First-principles data

| crystal | space group | system | method | E − E(P-3c1 order, 50% unlike pairs) [meV per atom] |
|---|---|---|---|---|
| Mg4As2O9 | P-3c1 | P-3c1 ordered phase, 67% dissimilar pairs | MACE-MPA-0 (machine-learned potential) | 89.10 |